Calculated properties

Within PW91, orthorhombic TiHf2Si6 (#21) is found to have an electronic density of states near the Fermi level (within about 0.2 eV) of 0.395 states/eV per atom.

monoclinic MgCdZn2O4 (#6) (+3.6% uniaxial strain along [010], other dimensions held) was studied in PET-OMAD-S (machine-learned potential), where its strain energy per atom equals 8.303 meV atom⁻¹ and its tension-positive uniaxial stress equals 5.652 GPa.

Within PBE, rock-salt TiN (Fm-3m) (-1% biaxial strain in the (110) plane) is found to have an electronic density of states near the Fermi level (within about 0.2 eV) of 0.418 states/eV per atom, an average Fermi velocity of 7.074 10⁵ m/s, a strain energy per atom of 3.715 meV atom⁻¹ and an average in-plane normal stress (+ tensile, − compressive) of -6.047 GPa.

trigonal ordered Hf0.25Zr0.75Se2 (#164) (+1.5% biaxial strain in the (0001) plane, other dimensions held) was studied in LDA, where its strain energy per atom equals 4.977 meV atom⁻¹ and its average in-plane normal stress (+ tensile, − compressive) equals 2.151 GPa.